Calculated properties

Formula & Symmetry & Theory & Calculated band gap [eV] & experimental value \\
\hline
ordered BaSi₀.₅Ge₀.₅O₃ & #4 & WC & 4.01 & - \\
PdP2 & C2/c & HSE06 hybrid DFT & 1.02 & band gap 0.65 eV \\
F₂OSe & #29 & HSE06+D3(BJ) & 5.59 & - \\
FGdO & #129 & r2SCAN+SOC & 2.81 & - \\